- monoclinic zirconia, Ti atom occupying a Zr lattice site next to an O-site vacancy, charge -1, spin 1/2, on the O site with 3 Zr at a mean 2.09 Å, about C1 symmetry, nucleus: O with 2 Zr at 2.03 to 2.12 Å and 1 Ti at 2.04 Å, 2.04 Å from the atom with the most spin: PBEsol on HSE06 geometries ¹⁷O isotropic hyperfine coupling constant 5.71 MHz, A$_{dip}$(¹⁷O) (A∥ = A$_{iso}$ + 2A_dip) -0.71 MHz, spin-up minus spin-down electron count in the atom's Voronoi cell 0.012 electrons
- a single Mn adatom at a close-packed step of Au(100): transition-state theory on PBEsol with r2SCAN+rVV10's prefactor (remark: the same calculation in r2SCAN+rVV10 missed its lab check on barriers; the prefactor is assumed, and may be tenfold off) step-edge exchange rate per path for adatom descent at 25 °C 2.2e+07 s⁻¹, step-edge exchange rate per path for adatom descent at 100 °C 2.6e+08 s⁻¹, step-edge exchange rate per path for adatom descent at 250 °C 4.2e+09 s⁻¹, step-edge exchange rate per path for adatom descent at 400 °C 2e+10 s⁻¹
- polar orthorhombic hafnium oxide (Pca2$_1$), Mg atom occupying a Hf lattice site next to a Ta atom occupying a Hf lattice site, charge 0, spin 1/2, about C1 symmetry, nucleus: O with 3 Hf at 2.05 to 2.15 Å, 2.76 Å from the atom with the most spin: r2SCAN on HSE06 geometries (remark: this charge is never the stable one; the electron may be partly the host's own) ¹⁷O quadrupolar coupling constant C$_Q$ 2.20 MHz, spin-up minus spin-down electron count in the atom's Voronoi cell 0.026 electrons
- reaction Ru(cymene)(chd)* → Ru(chd)* + cymene* on Ru(10-15) precovered with 5.9 O per nm², 1.69 nm² cell, chd: 1,3-cyclohexadiene, cymene: p-cymene: harmonic transition-state theory on r2SCAN+rVV10//rev-vdW-DF2 (remark: the same calculation in rev-vdW-DF2 missed its lab check on clean surfaces' barriers; the barrier may be far too high, as the path may not begin at the reactant's lowest pose; the layer rearranges into a higher form than its reference, and a lower one may exist; the search may have missed a lower arrangement of the layer; the path may rise further; only an estimate, as no saddle converged; may be too fast, as any rise to the separated fragments isn't counted) log10 of the reactive sticking coefficient at 300 °C, neglecting site blocking by the layer 0.0